Simulation summary

| formula | space group | theory | CBM effective mass [m_0] |
|---|---|---|---|
| BaLaCdNbO6 | P1 | r²SCAN | 1.90 |